Calculated properties

trigonal PtRuBaO6 (space group #149) by PBEsol -> elastic constant C13 59.18 GPa, elastic constant C33 98.16 GPa, elastic constant C44 31.17 GPa, largest spin moment on one atom 1.054 μB, Poisson's ratio (Hill average) 0.346, longitudinal speed of sound in a polycrystal 4.600 km/s
tetragonal AlWTa2 (space group #123) by PBEsol -> elastic constant C13 153.6 GPa, elastic constant C33 311.7 GPa, elastic constant C44 111.8 GPa, Poisson's ratio (Hill average) 0.308, longitudinal speed of sound in a polycrystal 4.786 km/s, transverse speed of sound in a polycrystal 2.522 km/s
Ba2Pt (space group R-3m) by PBEsol -> elastic constant C13 8.91 GPa, elastic constant C33 14.64 GPa, elastic constant C44 4.56 GPa, Poisson's ratio (Hill average) 0.296, longitudinal speed of sound in a polycrystal 1.999 km/s, transverse speed of sound in a polycrystal 1.076 km/s
tetragonal CdRb2Cl2Br2 (space group #139) by LDA -> elastic constant C13 13.51 GPa, elastic constant C33 44.86 GPa, elastic constant C44 3.15 GPa, Poisson's ratio (Hill average) 0.353, longitudinal speed of sound in a polycrystal 3.001 km/s, transverse speed of sound in a polycrystal 1.432 km/s
hexagonal Zn3SeTe2 (space group #186) by PBEsol -> elastic constant C13 30.40 GPa, elastic constant C33 106.2 GPa, elastic constant C44 20.03 GPa, Poisson's ratio (Hill average) 0.303, longitudinal speed of sound in a polycrystal 3.911 km/s, transverse speed of sound in a polycrystal 2.078 km/s
hexagonal VNbLi2Se4 (space group #187) by PBEsol -> elastic constant C13 36.99 GPa, elastic constant C33 109.6 GPa, elastic constant C44 46.43 GPa, Poisson's ratio (Hill average) 0.215, longitudinal speed of sound in a polycrystal 4.914 km/s, transverse speed of sound in a polycrystal 2.961 km/s
tetragonal Ga3Co4Ta (space group #139) by PBEsol -> elastic constant C13 171.4 GPa, elastic constant C33 289.0 GPa, elastic constant C44 118.5 GPa, largest spin moment on one atom 0.611 μB, Poisson's ratio (Hill average) 0.312, longitudinal speed of sound in a polycrystal 5.546 km/s
rhombohedral As2SSe2 (space group #166) by rev-vdW-DF2 -> elastic constant C13 21.68 GPa, elastic constant C33 41.52 GPa, elastic constant C44 20.42 GPa, Poisson's ratio (Hill average) 0.228
tetragonal MnScSi (space group #129) by PBEsol -> elastic constant C13 79.46 GPa, elastic constant C33 212.3 GPa, elastic constant C44 68.65 GPa, largest spin moment on one atom 1.925 μB, Poisson's ratio (Hill average) 0.283, longitudinal speed of sound in a polycrystal 6.645 km/s
tetragonal Al2AgTi (space group #119) by PBEsol+SOC -> elastic constant C13 81.98 GPa, elastic constant C33 167.0 GPa, elastic constant C44 51.64 GPa, Poisson's ratio (Hill average) 0.296, longitudinal speed of sound in a polycrystal 5.836 km/s, transverse speed of sound in a polycrystal 3.141 km/s
rhombohedral InAgSeTe (space group #160) by PBEsol -> elastic constant C13 34.46 GPa, elastic constant C33 67.02 GPa, elastic constant C44 10.76 GPa, Poisson's ratio (Hill average) 0.410, longitudinal speed of sound in a polycrystal 3.203 km/s, transverse speed of sound in a polycrystal 1.252 km/s
PdFeOTe (space group P4/nmm) by PBEsol -> elastic constant C13 28.83 GPa, elastic constant C33 160.2 GPa, elastic constant C44 10.73 GPa, largest spin moment on one atom 2.767 μB, Poisson's ratio (Hill average) 0.359
hexagonal TlYSSe (space group #186) by PBEsol -> elastic constant C13 30.22 GPa, elastic constant C33 83.51 GPa, elastic constant C44 25.18 GPa, Poisson's ratio (Hill average) 0.271, longitudinal speed of sound in a polycrystal 3.554 km/s, transverse speed of sound in a polycrystal 1.993 km/s
tetragonal IrCrHf2 (space group #123) by HSE06 -> elastic constant C13 108.9 GPa, elastic constant C33 293.5 GPa, elastic constant C44 100.8 GPa, largest spin moment on one atom 2.125 μB, Poisson's ratio (Hill average) 0.272, longitudinal speed of sound in a polycrystal 4.397 km/s
rhombohedral ordered Cd0.6Zn0.4Se0.4Te0.6 (space group #160) by PBEsol -> elastic constant C13 32.07 GPa, elastic constant C33 84.05 GPa, elastic constant C44 15.43 GPa, Poisson's ratio (Hill average) 0.335, longitudinal speed of sound in a polycrystal 3.555 km/s, transverse speed of sound in a polycrystal 1.772 km/s
trigonal HgPbSSe (space group #156) by PBEsol -> elastic constant C13 37.18 GPa, elastic constant C33 75.20 GPa, elastic constant C44 12.26 GPa, Poisson's ratio (Hill average) 0.361
tetragonal ordered ZrIn0.5Al0.5 (space group #123) by PBEsol -> elastic constant C13 73.18 GPa, elastic constant C33 170.7 GPa, elastic constant C44 83.86 GPa, Poisson's ratio (Hill average) 0.281, longitudinal speed of sound in a polycrystal 5.164 km/s, transverse speed of sound in a polycrystal 2.850 km/s
Ti3Pt2NiGe3 (space group P3m1) by PBEsol -> elastic constant C13 106.8 GPa, elastic constant C33 283.1 GPa, elastic constant C44 65.42 GPa, Poisson's ratio (Hill average) 0.314, longitudinal speed of sound in a polycrystal 5.304 km/s, transverse speed of sound in a polycrystal 2.762 km/s
rhombohedral Zn2PdBa (space group #160) by PBEsol -> elastic constant C13 21.36 GPa, elastic constant C33 73.96 GPa, elastic constant C44 9.44 GPa, Poisson's ratio (Hill average) 0.341, longitudinal speed of sound in a polycrystal 3.403 km/s, transverse speed of sound in a polycrystal 1.673 km/s
hexagonal ordered Fe3Al0.5Ga0.5Si2 (space group #191) by PBEsol -> elastic constant C13 92.30 GPa, elastic constant C33 338.6 GPa, elastic constant C44 92.52 GPa, highest zone-centre vibration of the computed cell 487.1 cm⁻¹, largest spin moment on one atom 1.440 μB, magnetocrystalline anisotropy (positive for an easy axis) 0.102 meV/atom
trigonal Pd3Co11 (space group #156) by PBEsol -> elastic constant C13 133.9 GPa, elastic constant C33 410.2 GPa, elastic constant C44 85.35 GPa, largest spin moment on one atom 1.783 μB, Poisson's ratio (Hill average) 0.308
Zn7S4Se3 (space group R3m) by PBEsol -> elastic constant C13 42.50 GPa, elastic constant C33 135.7 GPa, elastic constant C44 26.63 GPa, Poisson's ratio (Hill average) 0.309
tetragonal VZr3HfN5 (space group #107) by PBEsol (remark: not the ground state) -> elastic constant C13 111.3 GPa, elastic constant C33 544.2 GPa, elastic constant C44 113.8 GPa, largest spin moment on one atom 1.174 μB, Poisson's ratio (Hill average) 0.253, longitudinal speed of sound in a polycrystal 7.361 km/s
tetragonal AlZnCuPd (space group #99) by PBEsol -> elastic constant C13 135.2 GPa, elastic constant C33 191.5 GPa, elastic constant C44 89.83 GPa, Poisson's ratio (Hill average) 0.366
HfFe4Ge2 (space group P42/mnm) by PBEsol -> elastic constant C13 163.5 GPa, elastic constant C33 288.2 GPa, elastic constant C44 121.1 GPa, largest spin moment on one atom 0.984 μB, Poisson's ratio (Hill average) 0.312, longitudinal speed of sound in a polycrystal 5.634 km/s
CsLaIn2I6 (space group R3) by PBEsol -> elastic constant C13 8.11 GPa, elastic constant C33 10.81 GPa, elastic constant C44 3.89 GPa, Poisson's ratio (Hill average) 0.419
BeCdHgS3 (space group P3m1) by PBEsol -> elastic constant C13 51.42 GPa, elastic constant C33 141.6 GPa, elastic constant C44 19.68 GPa, Poisson's ratio (Hill average) 0.362, longitudinal speed of sound in a polycrystal 4.116 km/s, transverse speed of sound in a polycrystal 1.914 km/s
hexagonal Al3CuTi2 (space group #194) by PBEsol -> elastic constant C13 64.31 GPa, elastic constant C33 259.0 GPa, elastic constant C44 87.82 GPa, largest spin moment on one atom 0.294 μB, Poisson's ratio (Hill average) 0.200, longitudinal speed of sound in a polycrystal 7.493 km/s
YSeF (space group P-6m2) by WC -> elastic constant C13 44.95 GPa, elastic constant C33 166.1 GPa, elastic constant C44 48.19 GPa, Poisson's ratio (Hill average) 0.284
hexagonal BiCuSr (space group #187) by PBEsol -> elastic constant C13 16.54 GPa, elastic constant C33 72.12 GPa, elastic constant C44 21.30 GPa, Poisson's ratio (Hill average) 0.257, longitudinal speed of sound in a polycrystal 3.391 km/s, transverse speed of sound in a polycrystal 1.940 km/s
SrCaAg (space group I4mm) by PBEsol -> elastic constant C13 16.34 GPa, elastic constant C33 37.43 GPa, elastic constant C44 14.94 GPa, Poisson's ratio (Hill average) 0.276, longitudinal speed of sound in a polycrystal 3.256 km/s, transverse speed of sound in a polycrystal 1.811 km/s
Co8Cu (space group I4/mmm) by PBEsol -> elastic constant C13 188.0 GPa, elastic constant C33 313.2 GPa, elastic constant C44 159.5 GPa, largest spin moment on one atom 1.633 μB, Poisson's ratio (Hill average) 0.300, longitudinal speed of sound in a polycrystal 6.300 km/s